DFT results

Calculations on ZrSrN$_{2}$ (R-3m) with r2SCAN+rVV10 yield a volume of 14.5 Å³ per atom.

With DFT (r2SCAN), we obtain for thallium(I) perrhenate (I4$_{1}$/amd) a formation energy of -1.63 eV per atom.

Calculations on LiIn3 (P63/mmc) with DFT (r2SCAN) yield a volume of 23.2 Å³ per atom.

Calculations on KRbTe$_{2}$ (Pmc2$_{1}$) with r2SCAN+rVV10 yield a calculated band gap of 1.08 eV.